First-principles data

| Formula | Symmetry | System | Theory | Result | experiment |
|---|---|---|---|---|---|
| trigonal Ba3CoSb2O9 | P-3m1, No. 164 | at 600 K | r2SCAN+U | lattice heat conductivity 2.5 W/mK; κL (isotopically pure) 2.5 W/mK; κ_lat (grain size 100 nm) 2.1 W/mK; lattice heat diffusivity 0.86 mm²/s; CV per unit volume 2.86 MJ/(m³ K); heat-capacity-weighted mean anharmonic linewidth relative to frequency (%) 5.4 | - |
| Gd5Ru2O12 | C2/m | at 300 K | DFT-r2SCAN | phonon thermal conductivity along the a axis 8.9 W/mK; κL along b 12 W/mK; lattice thermal conductivity κl in the c direction 8.1 W/mK | - |
| cubic Ba2PtHfO6 | Fm-3m, No. 225 | at 300 K | DFT-r2SCAN | lattice heat conductivity 8.9 W/mK; κL (isotopically pure) 9.0 W/mK; κ_lat (grain size 100 nm) 6.0 W/mK; lattice heat diffusivity 3.6 mm²/s; CV per unit volume 2.45 MJ/(m³ K); heat-capacity-weighted mean anharmonic linewidth relative to frequency (%) 1.4 | - |
| rhombohedral Mg2VSbO6 | R3, No. 146 | at 600 K | DFT-r2SCAN | lattice heat conductivity 5.6 W/mK; κL (isotopically pure) 5.6 W/mK; κ_lat (grain size 100 nm) 4.3 W/mK; lattice heat diffusivity 1.6 mm²/s; CV per unit volume 3.62 MJ/(m³ K); heat-capacity-weighted mean anharmonic linewidth relative to frequency (%) 2.8 | - |
| rhombohedral Ca3SF3 | R-3, No. 148 | at 300 K | DFT-r2SCAN | phonon thermal conductivity along the a axis 4.0 W/mK; κL along b 4.0 W/mK; lattice thermal conductivity κl in the c direction 4.5 W/mK | - |
| vacancy-ordered double perovskite cesium chlorostannate | - | at 300 K | r2SCAN+rVV10 | lattice heat conductivity 0.73 W/mK; κL (isotopically pure) 0.74 W/mK; κ_lat (grain size 100 nm) 0.63 W/mK; lattice heat diffusivity 0.56 mm²/s; CV per unit volume 1.30 MJ/(m³ K); heat-capacity-weighted mean anharmonic linewidth relative to frequency (%) 5.0 | - |
| monoclinic MgGaAlTe2Se2 | C2, No. 5 | at 600 K | r2SCAN+rVV10 | phonon thermal conductivity along the a axis 2.5 W/mK; κL along b 2.9 W/mK; lattice thermal conductivity κl in the c direction 2.5 W/mK | - |
| tetragonal lanthanum oxide fluoride | - | at 600 K | DFT-r2SCAN | lattice heat conductivity 3.6 W/mK; κL (isotopically pure) 3.6 W/mK; κ_lat (grain size 100 nm) 2.9 W/mK; lattice heat diffusivity 1.4 mm²/s; CV per unit volume 2.47 MJ/(m³ K); heat-capacity-weighted mean anharmonic linewidth relative to frequency (%) 5.5 | - |
| orthorhombic ZnAlCrO4 | Imma, No. 74 | at 600 K | r2SCAN+U | phonon thermal conductivity along the a axis 14 W/mK; κL along b 15 W/mK; lattice thermal conductivity κl in the c direction 15 W/mK | - |
| tetragonal HgCdTe2 | P-4m2, No. 115 | at 300 K | r2SCAN+rVV10 | phonon thermal conductivity along the a axis 0.92 W/mK; κL along b 0.92 W/mK; lattice thermal conductivity κl in the c direction 0.77 W/mK | - |
| tetragonal germanium disulphide | I-42d, No. 122 | at 600 K | DFT-r2SCAN | phonon thermal conductivity along the a axis 3.0 W/mK; κL along b 3.0 W/mK; lattice thermal conductivity κl in the c direction 4.0 W/mK | - |
| triclinic chromium phosphorus tetrasulfide | P-1, No. 2 | at 300 K | r2SCAN+rVV10 | phonon thermal conductivity along the a axis 19 W/mK; κL along b 1.4 W/mK; lattice thermal conductivity κl in the c direction 1.9 W/mK | - |
| orthorhombic trilithium niobate | Pmn21, No. 31 | at 600 K | DFT-r2SCAN | phonon thermal conductivity along the a axis 5.7 W/mK; κL along b 4.6 W/mK; lattice thermal conductivity κl in the c direction 7.1 W/mK | - |
| triclinic SrMgV(PO4)2 | P-1, No. 2 | at 300 K | r2SCAN+U | lattice heat conductivity 2.6 W/mK; κL (isotopically pure) 2.6 W/mK; κ_lat (grain size 100 nm) 2.0 W/mK; lattice heat diffusivity 1.1 mm²/s; CV per unit volume 2.31 MJ/(m³ K); heat-capacity-weighted mean anharmonic linewidth relative to frequency (%) 2.6 | - |
| t-hafnium(IV) oxide | - | at 300 K | DFT-r2SCAN | lattice heat conductivity 3.9 W/mK; κL (isotopically pure) 3.9 W/mK; κ_lat (grain size 100 nm) 3.6 W/mK; lattice heat diffusivity 1.4 mm²/s; CV per unit volume 2.84 MJ/(m³ K); heat-capacity-weighted mean anharmonic linewidth relative to frequency (%) 7.3 | HfO2 (phase not stated): thermal conductivity 1.73 W/(m K) (ceramic) |
| monoclinic Zr2O(AsO4)2 | C2/m, No. 12 | at 600 K | DFT-r2SCAN | phonon thermal conductivity along the a axis 1.5 W/mK; κL along b 2.6 W/mK; lattice thermal conductivity κl in the c direction 1.8 W/mK | - |
| trigonal BiAlIrO6 | P-31c, No. 163 | at 600 K | DFT-r2SCAN | lattice heat conductivity 2.4 W/mK; κL (isotopically pure) 2.4 W/mK; κ_lat (grain size 100 nm) 2.1 W/mK; lattice heat diffusivity 0.77 mm²/s; CV per unit volume 3.15 MJ/(m³ K); heat-capacity-weighted mean anharmonic linewidth relative to frequency (%) 3.4 | - |
| demicheleite-(Cl) (BiSCl) | Pnma | at 300 K | r2SCAN+rVV10 | phonon thermal conductivity along the a axis 0.67 W/mK; κL along b 2.7 W/mK; lattice thermal conductivity κl in the c direction 0.81 W/mK | - |
| MnGe(BO3)2 | R-3 | at 300 K | r2SCAN+U | phonon thermal conductivity along the a axis 15 W/mK; κL along b 15 W/mK; lattice thermal conductivity κl in the c direction 9.4 W/mK | - |
| tetragonal BaSr3Sb2O | I4mm, No. 107 | at 600 K | r2SCAN+rVV10 | phonon thermal conductivity along the a axis 1.6 W/mK; κL along b 1.6 W/mK; lattice thermal conductivity κl in the c direction 0.76 W/mK | - |
| tetragonal CuInSiSe4 | I-4, No. 82 | at 300 K | r2SCAN+rVV10 | lattice heat conductivity 5.0 W/mK; κL (isotopically pure) 5.1 W/mK; κ_lat (grain size 100 nm) 2.5 W/mK; lattice heat diffusivity 3.2 mm²/s; CV per unit volume 1.56 MJ/(m³ K); heat-capacity-weighted mean anharmonic linewidth relative to frequency (%) 1.7 | - |
| tetragonal Cd2GeSiP4 | I-4, No. 82 | at 600 K | DFT-r2SCAN | lattice heat conductivity 5.7 W/mK; κL (isotopically pure) 5.7 W/mK; κ_lat (grain size 100 nm) 2.2 W/mK; lattice heat diffusivity 3.1 mm²/s; CV per unit volume 1.83 MJ/(m³ K); heat-capacity-weighted mean anharmonic linewidth relative to frequency (%) 2.1 | - |
| trigonal BaCa2Sb2 | P-3m1, No. 164 | at 300 K | r2SCAN+rVV10 | lattice heat conductivity 3.4 W/mK; κL (isotopically pure) 3.4 W/mK; κ_lat (grain size 100 nm) 2.3 W/mK; lattice heat diffusivity 3.3 mm²/s; CV per unit volume 1.04 MJ/(m³ K); heat-capacity-weighted mean anharmonic linewidth relative to frequency (%) 1.2 | - |
| SrMnAsF | P4/nmm | at 600 K | DFT-r2SCAN | lattice heat conductivity 3.2 W/mK; κL (isotopically pure) 3.2 W/mK; κ_lat (grain size 100 nm) 2.4 W/mK; lattice heat diffusivity 1.5 mm²/s; CV per unit volume 2.10 MJ/(m³ K); heat-capacity-weighted mean anharmonic linewidth relative to frequency (%) 2.9 | - |